With r2SCAN+rVV10, we obtain for Nd2BiO2 [I4/mmm] a largest minus smallest principal plasma frequency of 5.17 eV.
With r2SCAN+rVV10, we obtain for TaNbTe6 [Amm2] a net magnetic moment μ of 0.0 Bohr magnetons per atom.
Calculations on MgZnTe₃ [Pnma, #62] (temperature: 300) with Boltzmann equation in PET-MAD, on a structure that the potential relaxed and DFT didn't yield a direction-averaged lattice thermal conductivity at 300 K from the phonon BTE with a machine-learning interatomic potential of 1.77 W/(m·K), a phonon thermal conductivity in the direction of highest conductivity at 300 K from Boltzmann transport calculations with an ML potential of 2.03 W/(m·K), a lowest principal lattice thermal conductivity (LTC) at 300 K from a phonon BTE calculation with a machine learning potential (MLP) of 1.53 W/(m·K), a κph anisotropy ratio (max/min, 300 K, MLFF + BTE) of 1.33, an average lattice thermal conductivity without isotope scattering at 300 K from the Boltzmann transport equation with a machine-learned interatomic potential of 1.80 W/(m·K) and a mode-averaged relative phonon linewidth ⟨Γ/ω⟩ (MLFF + BTE, 300 K) of 2.92 %.
Calculations on V₂H(001) surface [C222, #21] with DFT (PBEsol) yield a surface energy σ of 2.1 J m-2.
With r2SCAN meta-GGA, we obtain for TlCdO₂ [P4/mmm, #123] a density of 9.92 g/cm^3, an energy above the convex hull of competing phases of 157 meV/atom, a cohesive energy of 3.06 eV atom⁻¹ and a Fermi-level density of states of 0.21 per eV per atom.
With r2SCAN meta-GGA, we obtain for Tc4Os4CN [R-3m] a net magnetic moment μ of 0.0 Bohr magnetons per atom.
With r2SCAN meta-GGA, we obtain for the (30-32) surface of MgRhIn [P-62m] a surface energy σ of 1.1 J m-2.
With strained cells' levels (r2SCAN, without spin-orbit coupling), we obtain for half-Heusler NbCoSn (temperature: 300, bands: hse06, carriers: holes, doping: 19) a hole deformation potential Ξh of 1.3 eV.
With r2SCAN+rVV10, we obtain for BiSbTe₃ [P2₁/m, #11] (temperature: 300) a phonon thermal conductivity along the c axis at 300 K from r2SCAN Boltzmann transport calculations of 0.59 W/(m·K). Measurements on BiSbTe3 (R-3m) find a thermal conductivity of 1 W/(m K) (lattice part, p-type).
With fully quasi-harmonic phonons in HSE06 (with r2SCAN's k-mesh correction), we obtain for Pr2MoB2O9 [P-1] an αV/3 (300 K, full QHA, HSE06) of 8.9 ×10⁻⁶ K⁻¹.
Calculations on AlSiS [R3̄m, #166] with r2SCAN+rVV10 yield a density of 2.25 g/cm^3, an energy above the convex hull of competing phases of 24 meV/atom and a cohesive energy of 4.56 eV atom⁻¹.
With r2SCANh, we obtain for Sc₃AlTa₄O₁₆ [P1̄, #2] a calculated energy band gap of 4.0 eV.
With PBEsol, with HSE06's band energies, we obtain for wurtzite BeTe an acoustic scattering fraction of the p-type resistivity ρac/ρ (nearest 5%) of 20 %, a hole transport lifetime τtr of 170 fs, a hole mobility parallel to the c axis of a uniaxial crystal of 380 cm² V⁻¹ s⁻¹, a hole mobility along the highest-mobility axis (full matrix elements) of 950 cm² V⁻¹ s⁻¹, a magnitude of the Seebeck coefficient at a hole concentration of 10¹⁸ cm⁻³ in that model of 320 uV/K and a hole density-of-states effective mass (HSE06 bands) of 0.38 m₀.
With r2SCAN meta-GGA, we obtain for Mg₄Ti₂Ta₃N₉ [C2/m, #12] a minimum plasma energy over polarizations of 2.66 eV, a second-largest principal plasma energy ħω_p as a fraction of the largest of 0.65, a solar absorptance αs (flat surface) of 54 %, a visible light transmittance of a film 200 nm thick of 5 %, a localized surface plasmon resonance quality factor −ε1/ε2 at 555 nm of 0.00 and a reflectivity R(λ = 555 nm) of 12 %.
With r2SCAN meta-GGA, we obtain for Hf2O [P-3m1] a ΔEf of -1.9 eV atom⁻¹.
Calculations on Sc₂HfB₆ [P6/mmm, #191] with r2SCAN meta-GGA yield an average volume per atom of 10 A^3/atom.